DFT results

A vacancy of Al next to a vacancy of O in rhombohedral LaAlO3 in R-3c was studied in r2SCAN, where its lowest energy found relative to the nearest pair (charge -1, 4.14 Å apart) equals 0.96 eV, its lowest energy found relative to the nearest pair (charge -1, 4.34 Å apart) equals 0.97 eV and its lowest energy found relative to the nearest pair (charge -1, 4.35 Å apart) equals 0.98 eV.
Within r2SCAN with HSE06 band edges, a N-on-Zn antisite defect (N(Zn)) in orthorhombic zinc tantalum nitride Zn₂TaN₃ in No. 36 is found to have a unpaired electrons (charge +3) of 0.00, a unpaired electrons (charge +1) of 0.00, a unpaired electrons (charge -1) of 0.00, a unpaired electrons (charge -2) of 1 and a unpaired electrons (charge -3) of 0.00.
A missing O atom (v(O)) in monoclinic TaOI₂ in No. 12 was studied in DD-RSH-CAM, where its transition level above valence band (+2/+1) equals 1.25 eV and its transition level below conduction band (+2/+1) equals 0.87 eV.
Within r2SCAN, a dilute Al impurity in orthorhombic manganese boride Mn₃B₄ in No. 71 (remark: it replaces Mn; with a chemical potential of -0.86 eV for the replaced atom) is found to have a heat of solution from its element of 0.27 eV.